a-InGaZnO4 at a low density of 4.75 g/cm³, Zn atom (bonded to 5 O; to 4 O without the defect; 2.54 Å from the defect) at interstitial H (charge -1; as a hydroxyl; nearest metals Zn at 2.5 Å, Zn at 2.5 Å, Zn at 3.2 Å, Ga at 3.6 Å and In at 3.6 Å) / LAK on r2SCAN geometries (remark: such values missed their lab check; a learned potential made the glass; metals trap two of the electrons, and in HSE06 such forms are almost never as stable as charge +1) / zinc-67 quadrupolar coupling C_Q -9.8 MHz